DFT results

r²SCAN + spin-orbit coupling gives electron transport in InOCl (Pmmn) an absolute Seebeck coefficient S(T = 300 K) at doping level N = 1e+18 cm⁻³ of -359 uV/K, an absolute Seebeck coefficient S(T = 300 K) at doping level N = 1e+19 cm⁻³ of -174 uV/K and an absolute Seebeck coefficient S(T = 300 K) at doping level N = 1e+20 cm⁻³ of -50 uV/K. r²SCAN + spin-orbit coupling predicts that electron transport in AlErGe (Cmcm) (remark: The undoped crystal's own electrons and holes change the coefficient by 10 μV/K or more up to 10²¹ per cm³ at 300 K, up to 10²¹ at 600 K and up to 10²¹ at 900 K, and the second set's often at heavier doping and lower temperature too. Those values, of which some even have their sign reversed, hang on the overlap, and on giving electrons and holes the same relaxation time. r2SCAN can close a real gap) has an absolute Seebeck coefficient S(T = 300 K) at doping level N = 1e+18 cm⁻³ of 7 uV/K, an absolute Seebeck coefficient S(T = 300 K) at doping level N = 1e+19 cm⁻³ of 7 uV/K, an absolute Seebeck coefficient S(T = 300 K) at doping level N = 1e+20 cm⁻³ of 7 uV/K and an absolute Seebeck coefficient S(T = 300 K) at doping level N = 1e+21 cm⁻³ of 5 uV/K. r²SCAN + spin-orbit coupling predicts that electron transport in WYN3 (R3c) has an absolute Seebeck coefficient S(T = 300 K) at doping level N = 1e+18 cm⁻³ of -606 uV/K, an absolute Seebeck coefficient S(T = 300 K) at doping level N = 1e+19 cm⁻³ of -408 uV/K, an absolute Seebeck coefficient S(T = 300 K) at doping level N = 1e+20 cm⁻³ of -217 uV/K and an absolute Seebeck coefficient S(T = 300 K) at doping level N = 1e+21 cm⁻³ of -54 uV/K. r²SCAN + spin-orbit coupling predicts that electron transport in ordered Hg0.25Cd0.75Te (P-43m) (remark: The undoped crystal's own electrons and holes change the coefficient by 10 μV/K or more up to 10¹⁸ per cm³ at 900 K, and the second set's often at heavier doping and lower temperature too. Those values hang on the gap, and on giving electrons and holes the same relaxation time. r2SCAN usually makes a gap too narrow. HSE06 gives these bands a gap of 0.82 eV) has an absolute Seebeck coefficient S(T = 300 K) at doping level N = 1e+18 cm⁻³ of -148 uV/K and an absolute Seebeck coefficient S(T = 300 K) at doping level N = 1e+19 cm⁻³ of -49 uV/K. r²SCAN + spin-orbit coupling gives electron transport in Ba3NF3 (P2_1/m) an absolute Seebeck coefficient S(T = 300 K) at doping level N = 1e+18 cm⁻³ of -512 uV/K, an absolute Seebeck coefficient S(T = 300 K) at doping level N = 1e+19 cm⁻³ of -314 uV/K, an absolute Seebeck coefficient S(T = 300 K) at doping level N = 1e+20 cm⁻³ of -127 uV/K and an absolute Seebeck coefficient S(T = 300 K) at doping level N = 1e+21 cm⁻³ of -27 uV/K. r²SCAN + spin-orbit coupling predicts that electron transport in VZrO4F (C2/m) has an absolute Seebeck coefficient S(T = 300 K) at doping level N = 1e+18 cm⁻³ of -571 uV/K, an absolute Seebeck coefficient S(T = 300 K) at doping level N = 1e+19 cm⁻³ of -374 uV/K, an absolute Seebeck coefficient S(T = 300 K) at doping level N = 1e+20 cm⁻³ of -186 uV/K and an absolute Seebeck coefficient S(T = 300 K) at doping level N = 1e+21 cm⁻³ of -50 uV/K. r²SCAN + spin-orbit coupling predicts that holes in α-ThCl4 has an absolute Seebeck coefficient S(T = 300 K) at doping level N = 1e+18 cm⁻³ of 497 uV/K, an absolute Seebeck coefficient S(T = 300 K) at doping level N = 1e+19 cm⁻³ of 302 uV/K, an absolute Seebeck coefficient S(T = 300 K) at doping level N = 1e+20 cm⁻³ of 129 uV/K and an absolute Seebeck coefficient S(T = 300 K) at doping level N = 1e+21 cm⁻³ of 50 uV/K. HSE06 + spin-orbit coupling gives electrons in ZnSeO3 (Pnma) an absolute Seebeck coefficient S(T = 300 K) at doping level N = 1e+18 cm⁻³ of -585 uV/K, an absolute Seebeck coefficient S(T = 300 K) at doping level N = 1e+19 cm⁻³ of -388 uV/K, an absolute Seebeck coefficient S(T = 300 K) at doping level N = 1e+20 cm⁻³ of -205 uV/K and an absolute Seebeck coefficient S(T = 300 K) at doping level N = 1e+21 cm⁻³ of -70 uV/K.